Task: estimate the SevenNet-l3i5 (machine-learned potential) result for Au2Ag2In (C2/m).
Answer: enthalpy of formation -0.1 eV per atom

Task: estimate the HSE06 result for Lu2Sc4TaO12 (P1).
Answer: enthalpy of formation -3.4 eV per atom

Q: What does PET-OMAD-S (machine-learned potential) give for Ca2SbBr (R-3m)?
A: The enthalpy of formation is -1.4 eV per atom.

Task: estimate the PET-OMat-S (machine-learned potential) result for Nb3Ru6MnFe2 (Immm).
Answer: enthalpy of formation -0.1 eV per atom

Q: What does r2SCAN give for BaPtSe (P6_3/mmc, no. 194)?
A: The enthalpy of formation is -1.3 eV per atom.

Q: What does rev-vdW-DF2 give for Tl4O4Cl2IBr (Fmm2, no. 42) (remark: doubtful: it includes the strain energy of another functional's geometry)?
A: The enthalpy of formation is -0.8 eV per atom.

Q: What does r2SCAN+D4 give for Ba2SeS2 (C2/m, no. 12)?
A: The enthalpy of formation is -1.9 eV per atom.

Q: What does PBEsol give for Hf2ZrAlC4 (Pmmm, no. 47)?
A: The enthalpy of formation is -0.5 eV per atom.

Q: What does BEEF-vdW give for Mg7Sn (P-6m2, no. 187)?
A: The enthalpy of formation is 0.0 eV per atom.

Q: What does SevenNet-l3i5 (machine-learned potential) give for Zr2WNi (P4/mmm, no. 123)?
A: The enthalpy of formation is -0.2 eV per atom.

Q: What does HSE06 give for Zr4AlSiN2 (P-6m2, no. 187) (remark: doubtful: it includes the strain energy of another functional's geometry)?
A: The enthalpy of formation is -1.2 eV per atom.

Task: estimate the r2SCAN result for Hf2SnTe3H6 (Cm, no. 8).
Answer: enthalpy of formation -0.2 eV per atom

Q: What does mBEEF give for BaSr3Pd (Pm-3m, no. 221)?
A: The enthalpy of formation is -0.3 eV per atom.

Task: estimate the PBEsol result for Hf6MoW2Pd3 (Cmmm, no. 65) (remark: doubtful: it relaxed to a cell whose proportions differ from the given one's by over 8%).
Answer: enthalpy of formation -0.4 eV per atom

Task: estimate the HSE06 result for TiMo2Sn (Ama2, no. 40) (remark: doubtful: it includes the strain energy of another functional's geometry).
Answer: enthalpy of formation -0.2 eV per atom

Q: What does PET-MAD-S 1.6 (machine-learned potential) give for Ca4AsSe2Cl (I4/mmm, no. 139)?
A: The enthalpy of formation is -2.1 eV per atom.

Task: estimate the PBEsol result for Al2PAs (R-3m, no. 166).
Answer: enthalpy of formation -0.3 eV per atom

Task: estimate the vdW-DF3-opt1 result for Pb3HgSe2Te2 (P3m1).
Answer: enthalpy of formation -0.2 eV per atom

Task: estimate the MACE-MPA-0+D3(BJ) (machine-learned potential) result for KBa2ReO6 (Fm-3m, no. 225).
Answer: enthalpy of formation -2.4 eV per atom

Task: estimate the r2SCAN result for Zr4In2BO (P-3m1, no. 164).
Answer: enthalpy of formation -1.0 eV per atom

Q: What does PET-OMAD-S (machine-learned potential) give for Y6ZnGeN8 (P-42m)?
A: The enthalpy of formation is -1.1 eV per atom.

Q: What does r2SCAN give for Nb2PdSi2 (Immm, no. 71)?
A: The enthalpy of formation is -0.7 eV per atom.

Task: estimate the r2SCAN result for Ga4NP2As (I-42m, no. 121).
Answer: enthalpy of formation -0.4 eV per atom

Q: What does r2SCAN give for GaAl2BAs4 (P3m1, no. 156)?
A: The enthalpy of formation is -0.3 eV per atom.

Task: estimate the LAK result for Al4BAs3Sb2 (R3m, no. 160) (remark: doubtful: it includes the strain energy of another functional's geometry).
Answer: enthalpy of formation -0.1 eV per atom

Task: estimate the PBEsol result for Ta3AsP2 (P-6m2, no. 187).
Answer: enthalpy of formation -0.9 eV per atom

Q: What does PBEsol give for CsO3 (cesium ozonide) (P2_1, no. 4) (remark: doubtful: it relaxed to a cell whose proportions differ from the given one's by over 8%)?
A: The enthalpy of formation is -0.6 eV per atom.

Q: What does HSE06 give for MgK2ZnH6 (Fm-3m, no. 225)?
A: The enthalpy of formation is -0.2 eV per atom.

Q: What does WC give for Laves phase CsBi2 (Fd-3m, no. 227)?
A: The enthalpy of formation is -0.3 eV per atom.

Task: estimate the MS1 result for LaScAg2F8 (I4/mmm).
Answer: enthalpy of formation -3.0 eV per atom

Q: What does r2SCAN give for Ag4Zr2Se3S3 (Cm, no. 8)?
A: The enthalpy of formation is -0.9 eV per atom.

Task: estimate the HSE06 result for SnHg2Cd2S5 (Imm2, no. 44).
Answer: enthalpy of formation -0.4 eV per atom